Compound	Theory	Remark	Energy of substitutional Mn above the most favourable Mn configuration there [eV]	Substitutional manganese–copper vacancy pair energy relative to the most stable manganese state there [eV]	Mn interstitial(cy) energy relative to the Mn ground-state configuration there [eV]
manganese diffusing along a symmetric Σ3 (112)[1-10] tilt boundary in FCC copper	DFT (PBEsol)	the same calculation in r2SCAN missed its lab check	0.00	0.86	1.29